First-principles data

crystal & space group & theory & Debye temperature Θ$_D$ from the average sound velocity [K] \\
\hline
Ti$_2$SiGeO$_8$ & I$\bar{4}$m2, no. 119 & PBEsol & 698.9 \\